Calculated properties

Formula  Case  Method  Remark  Result
2H-MoS2  nitrogen-chlorine pair (N_S–Cl_S), 2H polytype, at the measured lattice, charge 0, atom: Mo with 1 N at 2.00 Å, 4 S at 2.40 Å and 1 Cl at 2.52 Å, 2.0 Å from the defect  PBEsol ΔSCF on r2SCAN geometries  such values missed their lab check, which had only other elements  core-level Mo 3d binding-energy shift (relative to the perfect crystal) 0.24 eV
a-Al2O3 between two Mo(110) contacts (6.2 extra O/nm²)  Mo atom (bonded to 1 O at 2.07 Å and 8 Mo at 2.58 to 3.23 Å; 2.5 Å from the defect's centre; in the electrode's outer plane) at an O vacancy (1.2 Å outside the electrode's outer plane) in a stack  PBEsol ΔSCF on r2SCAN geometries  atoms' shifts narrowly missed their lab check; one small model of the interface; the stack has a lower, rebuilt form  core-level Mo 3d binding-energy shift (relative to the same atom without the defect) -0.28 eV; initial-state part of the Mo 3d shift (relative to the same atom without the defect) -0.34 eV; final-state (screening) part of the Mo 3d shift (relative to the same atom without the defect) 0.06 eV